DFT results

formula	method	remark	minimum adatom–Cu distance in the ground-state adsorption geometry [angstrom]	adatom z coordinate at its ground-state site, with the clean surface's topmost atom at z = 0 [angstrom]	Bader charge at the lowest-energy site [e]	abs(m_s) of the adatom from Hirshfeld partitioning, lowest-energy adsorption site [μ_B]
single Ru adatom on Cu(111) with 0.25 ML Bi substituted into the top layer	r2SCAN+rVV10	the adatom is metastable, as it's lower once it enters or rearranges the surface; functionals disagree on its spin; the added element's arrangement is assumed	2.50	0.93	-0.07	1.97